Computed values

| crystal | system | method | remark | ΔW_sep per solute atom (Rice-Wang), solute on the Rh fracture surface, negative for embrittlement [eV] |
|---|---|---|---|---|
| Mg at the coincidence interface of Rh(111) with bcc Ta(110) | one solute atom per 0.75 nm², matched at 6:5 surface cells, rotated by 19.5°, Ta strained by -0.4% and -2.4% | RPBE | the same calculation in r2SCAN missed its lab check; an idealized interface, with no sites tried inside the Ta; the conductor would break within itself first | -0.40 |